DFT results

excess Mn atom in non-crystalline Si3N4, in the +1 charge state, mean over the most stable site of each cell
functional: r2SCAN
remark: this method missed its lab check; a learned potential made the glass; the guest binds to a flaw of the glass in some cells
nearest-neighbor distance of Mn: 2.03 Å